Simulation summary

SiO<sub>2</sub> with ATO topology at 310 K and 8 bar (10% CF<sub>4</sub>, balance N<sub>2</sub>, regeneration at 0.02 bar) was studied in VASP (PBE-TS), where its deliverable capacity equals 0.263 mmol/g and its share released equals 21.9 %.